DFT results

Formula & Symmetry & Functional & Result & measured \\
\hline
YAgCuGa & F-43m, cubic & HSE06 & theoretical band gap 0.00 eV & - \\
C3H3N7S3 & P-1, triclinic & HSE06+D3(BJ) & energy of formation 0.30 eV per atom & - \\
L12 Sc3In & - & vdW-DF2 & elastic constant C44 33.64 GPa; Poisson's ratio (Hill average) 0.288; longitudinal speed of sound in a polycrystal 4.724 km/s; transverse speed of sound in a polycrystal 2.577 km/s; elastic Debye temperature 296.7 K & Sc3In (P63/mmc): Debye temperature 343 K (from elastic constants, sound velocity) \\
ordered CaMgSi0.75Ge0.25 & I4mm, tetragonal & r2SCAN & volume 23.4 Å³ per atom & - \\